Compound & System & Functional & Zero-point energy correction to the reaction energy to the separated products [eV] \\
\hline
Si(001)-(2×1), bare except at the reaction site & reaction B(C2H5)2* → BC2H5* + H* + C2H4(g) (β-hydride elimination; the group's β H atom goes to a surface Si atom that is two bonds from its site) at the two atoms of one dimer (Si-B(C2H5)2 and Si-H), 2.36 nm² cell & r2SCAN+rVV10 & -0.23 \\